Nb4CaO8 (Cm, #8)
functional: r²SCAN
magnetic moment: 0.0 μB per atom

BiIn16As15 (I-43m, #217)
functional: HSE06
remark: without spin-orbit coupling
theoretical band gap: 0.2 eV